First-principles data

revTPSS gives ordered InBr0.25Cl0.75 (Cm) (remark: doubtful: it includes the strain energy of another functional's geometry) an energy of mixing from InBr and InCl in the Cmcm structure of 5.135 meV/atom.

PBE predicts that the (010) surface of B2NAs (C2/m) (3.9 Å film) has a mean distance to the nearest neighbour of 1.546 Å, a distance between the film's outermost nuclei of 2.769 Å and a shortest distance between two atoms of 1.336 Å.

r2SCAN gives Ti on the Sc site (Ti(Sc)) (site 1 of 3) in Sc5AlN6 (C2/m) (substituted fraction x = 1/10) a lattice constant a of 16.18 Å, a lattice constant b of 3.116 Å, a lattice constant c of 5.417 Å, a mean distance from the doped site to its 6 nearest neighbours of 2.148 Å and a change in volume per atom of -1.995 %.

vdW-DF predicts that a sheet of BiNbC2 (R3m) (4 layers) (remark: doubtful) has a work function of 5.6 eV.

PBEsol gives a nanosheet of ordered MoSe0.5S1.5 a lattice constant a of 6.334 Å, a lattice constant b of 10.97 Å and a height between the outermost atoms of 3.438 Å.

PBEsol predicts that the PtPd3Ni2Si3 (010) surface (Amm2) (5.3 Å slab) has a mean distance to the nearest neighbour of 2.311 Å, a distance between the film's outermost nuclei of 4.118 Å and a shortest distance between two atoms of 2.243 Å.

PBE gives Mg3Sn (Cmmm) a density of states within about 0.4 eV of the Fermi level of 0.409 states/eV per atom, a shear modulus (Hill average) of 20.13 GPa, a Young's modulus (Hill average) of 52.00 GPa and a highest zone-centre vibration of the computed cell of 241.9 cm⁻¹.

MACE-MPA-0 (machine-learned potential) gives ZrCoNiSi2 (I-4m2) a lowest optical phonon at the zone centre (negative if imaginary) of 140.8 cm⁻¹.